{"formula": "sodium–tellurium neutral-atom pair in isolation", "case": "lowest potential curve found, separated-atom asymptote set to zero", "xc": "scalar-relativistic r²SCAN", "remark": "not checked against measurements", "interaction energy at a separation of 0.7 Å [eV]": 396.7, "interaction energy at a separation of 0.8 Å [eV]": 251.0, "interaction energy at a separation of 0.9 Å [eV]": 156.4, "interaction energy at a separation of 1 Å [eV]": 98.24, "interaction energy at a separation of 1.1 Å [eV]": 63.02, "interaction energy at a separation of 1.2 Å [eV]": 41.48}
{"formula": "the gas-phase dissociative ionization e⁻ + MnOCl → MnCl⁺ + O + 2 e⁻", "xc": "r²SCAN-D4//ωB97X-D3(BJ)", "remark": "not checked against measurements", "0 K thermochemical threshold energy [eV]": 12.19}